HfNbV2O8 (Pmmm)
functional: r2SCAN meta-GGA
remark: doubtful: it includes the strain energy of another functional's geometry
energy of mixing from HfV3O8 and HfNb3O8 in the Pmmm structure: -66.07 meV/atom